DFT results

Compound & Symmetry & Method & Remark & E$_{mix}$ (ref. OsAl and NiAl, both Pm$\bar{3}$m) [meV atom⁻¹] \\
\hline
Ni$_3$OsAl$_4$ & Im$\bar{3}$m, No. 229 & WC & doubtful: it includes the strain energy of another functional's geometry & -12.51 \\